{"formula": "amorphous InGaZnO4", "case": "O atom (neighbours Ga at 1.85 Å (which has 4 O), Zn at 1.91 Å (4 O), In at 2.16 Å (5 O); 1.68 Å from the defect) at an O vacancy (charge +2; the missing O was bonded to 1 In, 1 Ga and 2 Zn; nearest metals Zn at 1.9 Å, Ga at 2.0 Å, Zn at 2.4 Å, In at 2.5 Å and Ga at 3.2 Å), 1 eV broadening, energy scale calibrated to ZnO's measured peak", "xc": "r2SCAN with half a core hole", "remark": "such values missed their lab check; a learned potential made the glass", "onset of the O K-edge absorption (where the cross-section reaches 0.25 Mb) [eV]": 531.84, "centroid of the O K-edge absorption (over 528 to 548 eV) [eV]": 538.86, "peak energy of the O K-edge absorption (1st of 4 peaks) [eV]": 534.1, "peak energy of the O K-edge absorption (2nd of 4 peaks) [eV]": 536.8, "peak energy of the O K-edge absorption (3rd of 4 peaks) [eV]": 539.5, "peak energy of the O K-edge absorption (4th of 4 peaks) [eV]": 546.8}
{"formula": "amorphous In-Ga-Zn oxide (In:Ga:Zn = 2:3:1)", "case": "O atom (neighbours Ga at 1.86 Å (which has 5 O), Ga at 1.90 Å (4 O), In at 2.12 Å (6 O)), defect-free, quenched sample 6, 1 eV broadening, energy scale calibrated to ZnO's measured peak", "xc": "LAK with a full core hole on r2SCAN geometries", "remark": "such values missed their lab check; a learned potential made the glass", "onset of the O K-edge absorption (where the cross-section reaches 0.25 Mb) [eV]": 531.89, "centroid of the O K-edge absorption (over 528 to 548 eV) [eV]": 538.79, "peak energy of the O K-edge absorption (1st of 3 peaks) [eV]": 533.9, "peak energy of the O K-edge absorption (2nd of 3 peaks) [eV]": 538.7, "peak energy of the O K-edge absorption (3rd of 3 peaks) [eV]": 542.5}
{"formula": "amorphous In-Zn mixed oxide with a molar In-to-Zn ratio of 1:1", "case": "hydroxyl's O at interstitial H (charge +1)", "xc": "r2SCAN with half a core hole", "remark": "such values missed their lab check; a learned potential made the glass; some sites aren't minima in HSE06; some sites include a lasting rearrangement of the glass", "onset of the O K-edge absorption (where the cross-section reaches 0.25 Mb, with 1 eV broadening, calibrated to ZnO's measured peak, mean over the 6 sites where it's bonded to 1 In and 2 Zn) [eV]": 533.54, "onset of the O K-edge absorption (where the cross-section reaches 0.25 Mb, with 1 eV broadening, calibrated to ZnO's measured peak, mean over the 4 sites where it's bonded to 3 Zn) [eV]": 533.59, "centroid of the O K-edge absorption (over 528 to 548 eV, with 1 eV broadening, calibrated to ZnO's measured peak, mean over 28 sites) [eV]": 539.91, "centroid of the O K-edge absorption (over 528 to 548 eV, with 1 eV broadening, calibrated to ZnO's measured peak, lowest of 28 sites) [eV]": 539.21, "centroid of the O K-edge absorption (over 528 to 548 eV, with 1 eV broadening, calibrated to ZnO's measured peak, highest of 28 sites) [eV]": 540.30, "scatter (1σ) of the centroid of the O K-edge absorption (over 28 sites) [eV]": 0.24}
{"formula": "amorphous Ga-Zn mixed oxide with a molar Ga-to-Zn ratio of 1:2", "case": "O atom (of a hydroxyl; neighbours Zn at 1.97 Å (which has 4 O), Zn at 2.01 Å (5 O), Zn at 2.05 Å (4 O); H at 0.980 Å; 0.98 Å from the defect) at interstitial H (charge +1; as a hydroxyl; nearest metals Zn at 2.3 Å, Zn at 2.4 Å, Ga at 2.5 Å, Zn at 2.5 Å and Zn at 2.6 Å), broadened by 1 eV, energy scale aligned to the experimental peak of ZnO", "xc": "r2SCAN with half a core hole", "remark": "such values missed their lab check; a learned potential made the glass", "onset of the O K-edge absorption (where the cross-section reaches 0.25 Mb) [eV]": 534.37, "centroid of the O K-edge absorption (over 528 to 548 eV) [eV]": 540.30, "peak energy of the O K-edge absorption (1st of 2 peaks) [eV]": 539.6, "peak energy of the O K-edge absorption (2nd of 2 peaks) [eV]": 543.5}
{"formula": "amorphous In-Zn mixed oxide with a molar In-to-Zn ratio of 1:5", "case": "O atom (of a hydroxyl; neighbours Zn at 1.99 Å (which has 5 O), Zn at 2.03 Å (4 O), Zn at 2.15 Å (5 O); H at 0.967 Å; 0.97 Å from the defect) at interstitial H (charge +1; as a hydroxyl; nearest metals Zn at 2.2 Å, Zn at 2.3 Å, Zn at 2.5 Å, Zn at 2.8 Å and Zn at 2.9 Å), broadened by 1 eV, energy scale aligned to the experimental peak of ZnO", "xc": "LAK with a full core hole on r2SCAN geometries", "remark": "such values missed their lab check; a learned potential made the glass", "onset of the O K-edge absorption (where the cross-section reaches 0.25 Mb) [eV]": 531.99, "centroid of the O K-edge absorption (over 528 to 548 eV) [eV]": 539.39, "peak energy of the O K-edge absorption (1st of 5 peaks) [eV]": 532.8, "peak energy of the O K-edge absorption (2nd of 5 peaks) [eV]": 536.2, "peak energy of the O K-edge absorption (3rd of 5 peaks) [eV]": 538.7, "peak energy of the O K-edge absorption (4th of 5 peaks) [eV]": 542.3}
{"formula": "amorphous multicomponent oxide with In, Ga and Zn cations in a mole ratio of 1:3:2", "case": "O atom (neighbours Ga at 1.84 Å (which has 4 O), Ga at 1.84 Å (4 O), Zn at 1.99 Å (4 O)), no defects, quench #8, broadening = 1 eV, energy calibrated to expt. ZnO peak", "xc": "LAK with a full core hole on r2SCAN geometries", "remark": "such values missed their lab check; a learned potential made the glass", "onset of the O K-edge absorption (where the cross-section reaches 0.25 Mb) [eV]": 532.55, "centroid of the O K-edge absorption (over 528 to 548 eV) [eV]": 538.78, "peak energy of the O K-edge absorption (1st of 3 peaks) [eV]": 534.5, "peak energy of the O K-edge absorption (2nd of 3 peaks) [eV]": 537.7, "peak energy of the O K-edge absorption (3rd of 3 peaks) [eV]": 546.6}
{"formula": "amorphous In-Ga-Zn oxide (In:Ga:Zn = 2:1:1)", "case": "O atom (neighbours Ga at 1.83 Å (which has 4 O), In at 2.13 Å (5 O), In at 2.16 Å (5 O)), defect-free, quenched sample 7, 1 eV broadening, energy scale calibrated to ZnO's measured peak", "xc": "r2SCAN with half a core hole", "remark": "such values missed their lab check; a learned potential made the glass", "onset of the O K-edge absorption (where the cross-section reaches 0.25 Mb) [eV]": 531.90, "centroid of the O K-edge absorption (over 528 to 548 eV) [eV]": 538.74, "peak energy of the O K-edge absorption (1st of 4 peaks) [eV]": 533.7, "peak energy of the O K-edge absorption (2nd of 4 peaks) [eV]": 536.1, "peak energy of the O K-edge absorption (3rd of 4 peaks) [eV]": 538.1, "peak energy of the O K-edge absorption (4th of 4 peaks) [eV]": 545.2}
{"formula": "amorphous Ga-Zn mixed oxide with a molar Ga-to-Zn ratio of 1:1", "case": "O atom (neighbours Ga at 1.91 Å (which has 4 O), Zn at 1.92 Å (4 O), Zn at 1.98 Å (4 O), Zn at 2.17 Å (4 O); 3.84 Å from the defect) at an O vacancy (charge 0; the missing O was bonded to 2 Ga and 1 Zn; nearest metals Ga at 1.5 Å, Ga at 1.7 Å, Ga at 3.5 Å, Ga at 3.6 Å and Zn at 3.6 Å), broadened by 1 eV, energy scale aligned to the experimental peak of ZnO", "xc": "r2SCAN with half a core hole", "remark": "such values missed their lab check; a learned potential made the glass; includes a lasting rearrangement of the glass", "onset of the O K-edge absorption (where the cross-section reaches 0.25 Mb) [eV]": 532.66, "centroid of the O K-edge absorption (over 528 to 548 eV) [eV]": 538.99, "peak energy of the O K-edge absorption (1st of 2 peaks) [eV]": 538.0, "peak energy of the O K-edge absorption (2nd of 2 peaks) [eV]": 542.3}